AlN(10-10), with one OH on each top Al and one H on each top N, recoil ejection of Al from the surface, kick along the outward normal to the Al atom, which has 4 Al-N bonds to the surface and lies 3.09 Å below the highest atom, 0.93 nm² cell at 0 K, one trajectory after a recoil of 24.74 eV / r²SCAN molecular dynamics / restoring force on Al at 33.95 fs: 3.44 eV/Å / restoring force on Al at 40.93 fs: 2.04 eV/Å / restoring force on Al at 48.95 fs: 2.81 eV/Å / restoring force on Al at 57.21 fs: 3.03 eV/Å / restoring force on Al at 68.11 fs: 2.40 eV/Å / restoring force on Al at 81.44 fs: 0.93 eV/Å